Crystal; System; Method; Remark; Result
α-quartz silicon dioxide; nearest-neighbor Zr_{Si}–Zr_{Si} pair, total spin moment of 0 μB in the 0 charge state and 1 μB in the -1 charge state, with a metastable structure in the 0 charge state; HISS; "the same atoms are lower as another defect; the pair isn't bound at some charges; such values missed their lab check"; full width at half maximum of the emission band at 0 K for hole capture at charge -1 0.65 eV
CHCHCCHCH2CHC* + O* → CCHCH2CHCCHC* + OH* step on the (111) surface of Pt; -; rev-vdW-DF2; this method missed its lab check; activation energy relative to the separately adsorbed reactants 1.60 eV
amorphous indium zinc oxide with an atomic In:Zn ratio of 1:3; "In atom (with a share of the trapped electrons; neighbours O at 2.13, 2.16 and 2.18 Å; nearest metal Zn at 2.53 Å; 2.2 Å from the defect) at an O vacancy holding one H (charge -1; as H on metal; the missing O was bonded to 2 In and 2 Zn; nearest metals Zn at 2.1 Å, In at 2.2 Å, In at 2.3 Å, Zn at 2.8 Å and Zn at 3.0 Å)"; r²SCAN; "a learned potential made the glass; it may ionize in a larger cell; metals trap two of the electrons, and in HSE06 such forms are almost never as stable as charge +1"; n_s(defect) − n_s(no defect) within the same atom's sphere 0.21
Sn–O bond cleavage in Sn(OH)F2-OSn(OH)3 (a cluster model of SnO2) by HF2⁻ in aqueous solution; 3 additional explicit water molecules, 1 M etchant, pathway in which the metal first binds the incoming group; ωB97M-V/C-PCM//B3LYP-D4; "this method missed its lab check; the metal has fewer neighbors than in many solids, so may react far more easily than its film; the metal may hold too few waters; ωB97M-V's barriers on metals are below measured ones; forms with a further bridge, which can be much lower, were left out"; "Gibbs free energy barrier at 25 °C (largest rise from the reactants or any preceding minimum) 78.1 kJ mol⁻¹; decadic logarithm of the Eyring–Polanyi rate per bond in s⁻¹ at 25 °C with etchant at 1 mol dm⁻³ -0.9"